{"formula": "rhombohedral HfAuAl", "sg": "R3m, no. 160", "xc": "r2SCAN meta-GGA", "ρ [g cm⁻³]": 11.57, "energy relative to competing phases [meV/atom]": 38, "cohesive energy [eV/atom]": 5.04, "density of states at the Fermi level [per eV per atom]": 0.12}
{"formula": "monoclinic BiSbI₂", "sg": "C2/m, no. 12", "xc": "r²SCAN+rVV10", "ρ [g cm⁻³]": 6.18, "energy relative to competing phases [meV/atom]": 32, "cohesive energy [eV/atom]": 2.37}
{"formula": "hexagonal IrSn", "sg": "P6/mmm, no. 191", "xc": "DFT (PBE)", "ρ [g cm⁻³]": 12.71, "energy relative to competing phases [meV/atom]": 64, "cohesive energy [eV/atom]": 5.39, "density of states at the Fermi level [per eV per atom]": 0.29}
{"formula": "cubic NaCaP", "sg": "F-43m, no. 216", "xc": "DFT (PBE)", "ρ [g cm⁻³]": 2.00, "cohesive energy [eV/atom]": 2.99}
{"formula": "orthorhombic OsO₂", "sg": "Pmn2₁, no. 31", "experimental value": "OsO2 (P42/mnm): cohesive energy = 5.47 eV per atom (heats of formation); OsO2 (tetragonal, P42/mnm): density = 11.4 g/cm³ (298 K)", "xc": "r2SCAN meta-GGA", "ρ [g cm⁻³]": 11.75, "cohesive energy [eV/atom]": 5.56, "density of states at the Fermi level [per eV per atom]": 0.248}
{"formula": "Nb3Ru", "sg": "Cmmm", "xc": "r2SCAN meta-GGA", "ρ [g cm⁻³]": 9.33, "energy relative to competing phases [meV/atom]": 156, "cohesive energy [eV/atom]": 6.48, "density of states at the Fermi level [per eV per atom]": 0.91}
{"formula": "trigonal Hf₄B₄Bi₃", "sg": "P3m1, no. 156", "case": "spin-paired calculation", "xc": "r²SCAN+rVV10", "ρ [g cm⁻³]": 12.23, "cohesive energy [eV/atom]": 6.03, "density of states at the Fermi level [per eV per atom]": 0.359}
{"formula": "LiMnO4", "sg": "Cmcm", "xc": "r²SCAN+U", "ρ [g cm⁻³]": 2.93, "energy relative to competing phases [meV/atom]": 270}
{"formula": "hexagonal RbCaAs", "sg": "P-6m2, no. 187", "xc": "r2SCAN meta-GGA", "ρ [g cm⁻³]": 2.86, "energy relative to competing phases [meV/atom]": 261, "cohesive energy [eV/atom]": 2.68}
{"formula": "tetragonal Ho₂Th₂SiSe₃", "sg": "P4/mmm, no. 123", "xc": "r2SCAN meta-GGA", "ρ [g cm⁻³]": 8.71, "energy relative to competing phases [meV/atom]": 65, "density of states at the Fermi level [per eV per atom]": 0.52}
{"formula": "K3Bi5O12", "sg": "I4mm", "xc": "r2SCAN meta-GGA", "ρ [g cm⁻³]": 7.31, "cohesive energy [eV/atom]": 3.67, "density of states at the Fermi level [per eV per atom]": 0.084}
{"formula": "Sr4Sn3VO12", "sg": "P21", "xc": "r²SCAN+U", "ρ [g cm⁻³]": 6.11, "energy relative to competing phases [meV/atom]": 24}
{"formula": "Li3BeF5", "sg": "P-421m", "xc": "r2SCAN meta-GGA", "ρ [g cm⁻³]": 2.51, "energy relative to competing phases [meV/atom]": 26, "cohesive energy [eV/atom]": 4.71}
{"formula": "cubic NaCrSe₂", "sg": "Fd-3m, no. 227", "xc": "r2SCAN meta-GGA", "ρ [g cm⁻³]": 4.75, "energy relative to competing phases [meV/atom]": 26, "cohesive energy [eV/atom]": 3.48}
{"formula": "orthorhombic LiN", "sg": "Pmmm, no. 47", "xc": "r2SCAN meta-GGA", "ρ [g cm⁻³]": 1.86, "energy relative to competing phases [meV/atom]": 22, "cohesive energy [eV/atom]": 3.55, "density of states at the Fermi level [per eV per atom]": 0.19}
{"formula": "KMn2F6", "sg": "Fm-3m", "xc": "r²SCAN+U", "ρ [g cm⁻³]": 3.36, "energy relative to competing phases [meV/atom]": 10, "density of states at the Fermi level [per eV per atom]": 0.11}